Computed values

TiRu6Si5 (Cmmm) (+1% uniaxial strain along [010], other dimensions held) was studied in HSE06, where its electronic DOS in a window of about ±0.4 eV centered on the Fermi energy equals 0.092 states/eV per atom, its energy difference ΔE with respect to the unstrained lattice equals 1.696 meV atom⁻¹ and its applied uniaxial stress (σ > 0 for tension) equals 4.270 GPa.

Within r²SCAN, PtRu₅Al₆ (Cmmm) is found to have an electronic DOS in a window of about ±0.4 eV centered on the Fermi energy of 0.547 states/eV per atom.